[ωB97M-V/C-PCM//B3LYP-D4] the aqueous cleavage of the Si-O bond of Si(CH3)2(OH)-OSiH3 (a cluster model of a low-k organosilicate) by water, 3 further explicit waters, in pure water, an alternative to the lowest path found, associative path (remark: this method missed its lab check): Gibbs energy barrier at 25 °C (largest rise from the reactants or any minimum reached first) = 140.8 kJ/mol
[LC-ωPBE-D3(BJ)/SMD//B3LYP-D4] H3O⁺-assisted Si–O bond cleavage by HF in the low-k organosilicate cluster model Si(CH3)2(OH)-OSi(OH)3 in aqueous solution, 3 further explicit waters, etchant at 1 mol/L, its parts already together, direct path with no adduct (remark: this method missed its lab check; a lower path may exist): Gibbs energy barrier at 25 °C (largest rise from the reactants or any minimum reached first) = 81.2 kJ/mol, log10 of the Eyring rate per bond in s⁻¹ (25 °C, 1 mol/L of preassociated etchant) = -1.4
[LC-ωPBE-D3(BJ)/SMD//B3LYP-D4] the aqueous oxidation of the Si-Si bond of Si(SiH3)2(OH)-SiH3 (a cluster model of silicon) by Cl2, 3 further explicit waters, etchant at 1 mol/L, one-step oxidation (remark: this method missed its lab check): Gibbs energy barrier at 25 °C (largest rise from the reactants or any minimum reached first) = 84.3 kJ/mol, log10 of the Eyring rate per bond in s⁻¹ (25 °C, 1 mol/L of etchant) = -2.0
[ωB97M-V/SMD//B3LYP-D4] H3PO4-induced Si–Si bond scission in the silicon model cluster SiH(SiH3)(OH)–SiH3 in the aqueous phase, 3 further explicit waters, etchant at 1 mol/L, an alternative to the lowest path found, direct path with no adduct (remark: this method missed its lab check): Gibbs energy barrier at 25 °C (largest rise from the reactants or any minimum reached first) = 110.9 kJ/mol
[ωB97M-V/SMD//B3LYP-D4] Si-N bond-breaking reaction in wet etching of silicon nitride by aqueous H3PO4 plus H3O⁺ (cluster model Si(NH2)2(OH)-NHSiH3), 3 further explicit waters, etchant at 1 mol/L, its parts already together, associative path (remark: this method missed its lab check; probably overstates the barrier, as another protonated group would leave first; ωB97M-V's Si-N barriers are far below those from measured etch rates): Gibbs energy barrier at 25 °C (largest rise from the reactants or any minimum reached first) = 51.5 kJ/mol, log10 of the Eyring rate per bond in s⁻¹ (25 °C, 1 mol/L of preassociated etchant) = 3.8
[ωB97M-V/C-PCM//B3LYP-D4] aqueous cleavage of the Si-O bond of Si(OH)-O at a corner of the prism Si6O9, on the edge between its two triangles, whose other corners bear H (a cluster model of SiO2) by F⁻, 3 further explicit waters, etchant at 1 mol/L, associative path (remark: this method missed its lab check): Gibbs energy barrier at 25 °C (largest rise from the reactants or any minimum reached first) = 52.6 kJ/mol, log10 of the Eyring rate per bond in s⁻¹ (25 °C, 1 mol/L of etchant) = 3.6
[r²SCAN-D4/SMD//B3LYP-D4] aqueous cleavage of the Si-H bond of Si(SiH3)(NH2)(OH)-H (a cluster model of silicon with nitrogen) by HF, 3 further explicit waters, etchant at 1 mol/L, associative path (remark: this method missed its lab check; probably overstates the barrier, as another protonated group would leave first): Gibbs energy barrier at 25 °C (largest rise from the reactants or any minimum reached first, even off the path) = 86.1 kJ/mol, log10 of the Eyring rate per bond in s⁻¹ (25 °C, 1 mol/L of etchant) = -2.3
[ωB97M-V/SMD//B3LYP-D4] Si–O bond cleavage in the low-k organosilicate cluster model Si(CH3)(OH)2–OSiH3 by OH⁻ with N(CH3)4⁺ in aqueous solution, 3 further explicit waters, etchant at 1 mol/L, its parts already together, associative path (remark: this method missed its lab check): Gibbs energy barrier at 25 °C (largest rise from the reactants or any minimum reached first) = 61.2 kJ/mol, log10 of the Eyring rate per bond in s⁻¹ (25 °C, 1 mol/L of preassociated etchant) = 2.1
[ωB97M-V/SMD//B3LYP-D4] Ga-O bond breaking by acid hydrolysis (H3O⁺, aqueous) in the Ga(OH)F(H2O)-OGa(OH)2(H2O) cluster model of Ga2O3, 3 further explicit waters, etchant at 1 mol/L, hydrolysis (remark: this method missed its lab check; the metal has fewer neighbors than in many solids, so may react far more easily than its film; the metal may hold too few waters; ωB97M-V's barriers on metals are below measured ones; forms with a further bridge, which can be much lower, were left out): Gibbs energy barrier at 25 °C (largest rise from the reactants or any minimum reached first) = 36.4 kJ/mol, log10 of the Eyring rate per bond in s⁻¹ (25 °C, 1 mol/L of etchant) = 6.4
[r²SCAN-D4/SMD//B3LYP-D4] aqueous cleavage of the Si-N bond of Si(OH)2-NH in the ring Si(OH)2NH(SiH2NH)2 (a cluster model of silicon nitride) by HF with H3O⁺, 3 further explicit waters, etchant at 1 mol/L, its parts already together, associative path (remark: this method missed its lab check; ωB97M-V's Si-N barriers are far below those from measured etch rates): Gibbs energy barrier at 25 °C (largest rise from the reactants or any minimum reached first) = 22.7 kJ/mol, log10 of the Eyring rate per bond in s⁻¹ (25 °C, 1 mol/L of preassociated etchant) = 8.8
[PBE0-D3(BJ)/SMD//B3LYP-D4] hydrolytic Si–Si cleavage by solvent water at a Si(OH)2-Si edge position of the H-passivated Si10 cage mimicking Si(100), 3 further explicit waters, in pure water, direct path with no adduct (remark: this method missed its lab check): Gibbs energy barrier at 25 °C (largest rise from the reactants or any minimum reached first) = 64.2 kJ/mol, log10 of the Eyring rate per bond in s⁻¹ (25 °C, in pure water) = 1.5
[LC-ωPBE-D3(BJ)/SMD//B3LYP-D4] aqueous cleavage of the B-O bond of [B(OH)3-OH]⁻ by H2O2 (keeping its O-O bond), 3 further explicit waters, etchant at 1 mol/L, dissociative path (remark: this method missed its lab check): Gibbs energy barrier at 25 °C (largest rise from the reactants or any minimum reached first) = 57.0 kJ/mol, log10 of the Eyring rate per bond in s⁻¹ (25 °C, 1 mol/L of etchant) = 2.8
[ωB97M-V/SMD//B3LYP-D4] aqueous-phase Ge–H bond breaking induced by OH⁻ in the Ge(SiH3)F2–H cluster representing SiGe, 3 further explicit waters, etchant at 1 mol/L, associative path (remark: this method missed its lab check; rough, as its top isn't a saddle; ωB97M-V's barriers for Ge and SiGe are far above those from measured etch rates): Gibbs energy barrier at 25 °C (largest rise from the reactants or any minimum reached first) = 130.5 kJ/mol, log10 of the Eyring rate per bond in s⁻¹ (25 °C, 1 mol/L of etchant) = -10.1, log10 of the second-order Eyring rate constant per bond in L mol⁻¹ s⁻¹ (25 °C, dilute limit) = -1.1
[r²SCAN-D4/SMD//B3LYP-D4] the aqueous cleavage of the Si-C bond of SiF3-CH3 (a cluster model of a low-k organosilicate) by water (helped by NH3), 3 further explicit waters, etchant at 1 mol/L, an alternative to the lowest path found, associative path (remark: this method missed its lab check): Gibbs energy barrier at 25 °C (largest rise from the reactants or any minimum reached first) = 129.3 kJ/mol
[ωB97M-V/C-PCM//B3LYP-D4] Si-C bond breaking in the Si(OH)3-CH2SiH3 model cluster for SiC or SiCO (etchant: HF, solvent: water), 2 further explicit waters, etchant at 1 mol/L, an alternative to the lowest path found, associative path (remark: this method missed its lab check): Gibbs energy barrier at 25 °C (largest rise from the reactants or any minimum reached first) = 171.7 kJ/mol
[ωB97M-V/C-PCM//B3LYP-D4] the aqueous cleavage of the Si-N bond of Si(OH)3-NH2 (a cluster model of silicon nitride) by OH⁻, 3 further explicit waters, etchant at 1 mol/L, associative path (remark: this method missed its lab check; ωB97M-V's Si-N barriers are far below those from measured etch rates): Gibbs energy barrier at 25 °C (largest rise from the reactants or any minimum reached first) = 50.0 kJ/mol, log10 of the Eyring rate per bond in s⁻¹ (25 °C, 1 mol/L of etchant) = 4.0
[ωB97M-V/SMD//B3LYP-D4] aqueous cleavage of the Hf-O bond of Hf(OH)3-OZr(OH)3 (a cluster model of doped or mixed HfO2) by F⁻, 3 further explicit waters, etchant at 1 mol/L, an alternative to the lowest path found, a path on which the metal first binds the new group (remark: this method missed its lab check; the metal has fewer neighbors than in many solids, so may react far more easily than its film; the metal may hold too few waters; ωB97M-V's barriers on metals are below measured ones; forms with a further bridge, which can be much lower, were left out): Gibbs energy barrier at 25 °C (largest rise from the reactants or any minimum reached first) = 60.9 kJ/mol
[LC-ωPBE-D3(BJ)/SMD//B3LYP-D4] H3O⁺-mediated Si–C bond hydrolysis in SiF3–CH3 (low-k SiCOH cluster model) in aqueous solution, 1 further explicit water, etchant at 1 mol/L, an alternative to the lowest path found, direct path with no adduct (remark: this method missed its lab check; a structure keeps a stray imaginary mode; with so few waters the separated reactants lie too high, so the etchant seems too reactive): Gibbs energy barrier at 25 °C (largest rise from the reactants or any minimum reached first) = 203.0 kJ/mol
[ωB97M-V/SMD//B3LYP-D4] Si-O bond cleavage in SiF3-OB(OH)2 (a borosilicate glass cluster model) by F⁻ in aqueous solution, 3 further explicit waters, etchant at 1 mol/L, associative path (remark: this method missed its lab check): Gibbs energy barrier at 25 °C (largest rise from the reactants or any minimum reached first) = 38.0 kJ/mol, log10 of the Eyring rate per bond in s⁻¹ (25 °C, 1 mol/L of etchant) = 6.1
[r²SCAN-D4/SMD//B3LYP-D4] splitting of Hf(OH)3-OHf(OH)3 (HfO2 model cluster) at the Hf–O bond by H2O2 (its O–O bond remaining unbroken) under aqueous conditions, 3 further explicit waters, etchant at 1 mol/L, a path on which the metal first binds the new group (remark: this method missed its lab check; the metal has fewer neighbors than in many solids, so may react far more easily than its film; the metal may hold too few waters; ωB97M-V's barriers on metals are below measured ones; forms with a further bridge, which can be much lower, were left out): Gibbs energy barrier at 25 °C (largest rise from the reactants or any minimum reached first) = 48.6 kJ/mol, log10 of the Eyring rate per bond in s⁻¹ (25 °C, 1 mol/L of etchant) = 4.3
[DLPNO-CCSD(T)/CBS//B3LYP-D4 plus ωB97M-V/SMD solvation] Si–C bond cleavage in the SiC or SiCO cluster model Si(OH)3-CH2SiH3 by F⁻ in aqueous solution, 1 further explicit water, etchant at 1 mol/L, associative path (remark: this method missed its lab check; B3LYP-D4 and ωB97M-V disagree, so the saddle may be misplaced; with so few waters the separated reactants lie too high, so the etchant seems too reactive): Gibbs energy barrier at 25 °C (largest rise from the reactants or any minimum reached first) = 99.3 kJ/mol, log10 of the Eyring rate per bond in s⁻¹ (25 °C, 1 mol/L of etchant) = -4.6
[r²SCAN-D4/SMD//B3LYP-D4] Si–H oxidation in Si(SiH3)2F–H (Si cluster model) by H2O2(aq), 3 further explicit waters, etchant at 1 mol/L, multistep oxidation (remark: this method missed its lab check): Gibbs energy barrier at 25 °C (largest rise from the reactants or any minimum reached first) = 62.1 kJ/mol, log10 of the Eyring rate per bond in s⁻¹ (25 °C, 1 mol/L of etchant) = 1.9
[ωB97M-V/C-PCM//B3LYP-D4] the aqueous cleavage of the Si-Si bond of SiH(SiH3)2-SiH3 (a cluster model of silicon) by HF with HCl, 3 further explicit waters, etchant at 1 mol/L, its parts already together, direct path with no adduct (remark: this method missed its lab check): Gibbs energy barrier at 25 °C (largest rise from the reactants or any minimum reached first) = 142.2 kJ/mol, log10 of the Eyring rate per bond in s⁻¹ (25 °C, 1 mol/L of preassociated etchant) = -12.1
[PBE0-D3(BJ)/SMD//B3LYP-D4] the aqueous cleavage of the Si-O bond of Si(OSiH3)2(OH)-OSiH3 (a cluster model of SiO2) by acetic acid, 3 further explicit waters, etchant at 1 mol/L, associative path (remark: this method missed its lab check): Gibbs energy barrier at 25 °C (largest rise from the reactants or any minimum reached first) = 81.4 kJ/mol, log10 of the Eyring rate per bond in s⁻¹ (25 °C, 1 mol/L of etchant) = -1.5